Calculated properties

Within HSE06, InAgZr2 [Cmmm] is found to have a volume of 20.8 Å^3/atom.
Within PBEsol, AlV2 [Cmcm] (+1% biaxial strain parallel to (010)) is found to have a volume of 13.7 Å^3/atom.
Zn2Fe [Cmcm] was studied in PBEsol, where its volume equals 12.6 Å^3/atom.
Within GFN1-xTB (tight binding), In3BAs4 [Pmm2] is found to have a volume of 22.9 Å^3/atom.